DFT results

Task: estimate the MEAM (force field) result for cubic FeNi (Pm-3m).
Answer: energy per atom referenced to the CuPt-type structure 19.59 meV per atom